Calculated properties

r2SCAN+U run on Mg3Cr3O8 (R-3m, #166) finished: mean Bader basin volume (Mg) = 5.0 Å³, mean Bader basin volume (Cr) = 7.3 Å³, mean Bader basin volume (O) = 13.5 Å³
DFT-r2SCAN run on Y4Ru3Rh (Pmmm, #47) finished: mean Bader basin volume (Y) = 14.3 Å³, mean Bader basin volume (Ru) = 24.9 Å³, mean Bader basin volume (Rh) = 24.8 Å³
r2SCAN+rVV10 run on Ba2Pd3ZnSb4 (P-4m2, #115) finished: mean Bader basin volume (Ba) = 26.0 Å³, mean Bader basin volume (Pd) = 22.3 Å³, mean Bader basin volume (Zn) = 17.1 Å³, mean Bader basin volume (Sb) = 27.0 Å³
DFT-r2SCAN run on Ni3Zn2Ga2 (R-3m, #166) finished: mean Bader basin volume (Ni) = 12.5 Å³, mean Bader basin volume (Zn) = 13.4 Å³, mean Bader basin volume (Ga) = 12.7 Å³
DFT-r2SCAN run on SrCrRuP2 (I-4m2, #119) finished: mean Bader basin volume (Sr) = 18.6 Å³, mean Bader basin volume (Cr) = 11.3 Å³, mean Bader basin volume (Ru) = 18.2 Å³, mean Bader basin volume (P) = 22.2 Å³
DFT-r2SCAN run on BaCuGaP2 (C2/m) finished: mean Bader basin volume (Ba) = 28.3 Å³, mean Bader basin volume (Cu) = 13.4 Å³, mean Bader basin volume (Ga) = 14.7 Å³, mean Bader basin volume (P) = 27.4 Å³
DFT-r2SCAN run on CaNi2SiAs (I4mm, #107) finished: mean Bader basin volume (Ca) = 12.7 Å³, mean Bader basin volume (Ni) = 14.0 Å³, mean Bader basin volume (Si) = 16.0 Å³, mean Bader basin volume (As) = 21.2 Å³
DFT-r2SCAN run on Eu2Zn2As3 (C2/m, #12) finished: mean Bader basin volume (Eu) = 20.2 Å³, mean Bader basin volume (Zn) = 15.3 Å³, mean Bader basin volume (As) = 29.4 Å³
DFT-r2SCAN run on CsBa2Zn2F9 (R3m, #160) finished: mean Bader basin volume (Cs) = 27.4 Å³, mean Bader basin volume (Ba) = 23.1 Å³, mean Bader basin volume (Zn) = 8.7 Å³, mean Bader basin volume (F) = 13.5 Å³
r2SCAN+U run on V2O3F3 (P1, #1) finished: mean Bader basin volume (V) = 6.8 Å³, mean Bader basin volume (O) = 14.9 Å³, mean Bader basin volume (F) = 13.6 Å³
DFT-r2SCAN run on Sc2MgHf (R3m, #160) finished: mean Bader basin volume (Sc) = 17.6 Å³, mean Bader basin volume (Mg) = 26.7 Å³, mean Bader basin volume (Hf) = 33.2 Å³
DFT-r2SCAN run on La4RhPt2 (C2/m) finished: mean Bader basin volume (La) = 27.7 Å³, mean Bader basin volume (Rh) = 29.7 Å³, mean Bader basin volume (Pt) = 32.3 Å³
r2SCAN+U run on zinc manganese oxide (Fddd, #70) finished: mean Bader basin volume (Zn) = 10.8 Å³, mean Bader basin volume (Mn) = 7.9 Å³, mean Bader basin volume (O) = 12.3 Å³
DFT-r2SCAN run on Y4Zn3Sn (R-3m, #166) finished: mean Bader basin volume (Y) = 17.8 Å³, mean Bader basin volume (Zn) = 26.9 Å³, mean Bader basin volume (Sn) = 37.4 Å³
r2SCAN+rVV10 run on SrSnS2 (P4/mmm) finished: mean Bader basin volume (Sr) = 18.2 Å³, mean Bader basin volume (Sn) = 23.6 Å³, mean Bader basin volume (S) = 30.6 Å³
DFT-r2SCAN run on CoSc6Se5 (C2/m, #12) finished: mean Bader basin volume (Co) = 26.9 Å³, mean Bader basin volume (Sc) = 11.6 Å³, mean Bader basin volume (Se) = 29.9 Å³